Calculated properties

ScInGa$_{2}$O$_{6}$ [R3, No. 146] by RPBE (remark: doubtful: it includes the strain energy of another functional's geometry) => E$_{form}$ -1.98 eV/atom
zinc chromite [Fd$\bar{3}$m, No. 227], magnetic moments reversed on every other (001) plane by PBE+U => maximum site-projected spin moment 2.815 μ_B
HgZn2SeTe2 [P3m1] by DFT-PBEsol (remark: doubtful: the gap is so narrow that the bands may be crossed or inverted) => calculated VBM–CBM gap 0.07 eV
Ag5CuSn2 [Pmm2], -1% biaxial strain in the (100) plane by DFT-PBE => mean density of states in a window of roughly ±0.2 eV centred on E$_{F}$ 0.289 states/eV per atom, avg. in-plane stress (+ = tension) -0.971 GPa